Calculated properties

| Formula | Space group | System | Method | Remark | ∫(ρ↑ − ρ↓) dV over the atom's Voronoi cell [electrons] |
|---|---|---|---|---|---|
| diamond cubic Si | Fd-3m | Au on Si's site next to interstitial F, charge -1, spin 1/2, about Cs symmetry, nucleus: Si with 4 Si at 2.34 to 2.37 Å, 5.93 Å from the atom with the most spin, mean of 2 alike | PBEsol on HSE06 geometries | a mean over unlike nuclei or directions; sensitive to the k-mesh | 0.028 |